Calculated properties

CeB2C (R-3m) / DFT (r2SCAN) / largest atomic moment: 0.61 μB / magnetisation: 0.00 T / size of the spin polarisation at Fermi level: 0.0 % / lead of parallel spins over the best other order: -10 meV per magnetic atom
Sn2Ga2Li2Cs (R-3m) / DFT (r2SCAN) / energy of formation: -0.4 eV/atom